First-principles data

## W in Im-3m, Ar_i migration, rate-limiting transition state for 3D diffusion, Ar adjacent to 5 W
DFT-r2SCAN results
ħω of Ar (softer of two modes perpendicular to the path, fixed host): 56 meV
higher Ar vibrational frequency ħω normal to the jump path in a rigid host lattice: 63 meV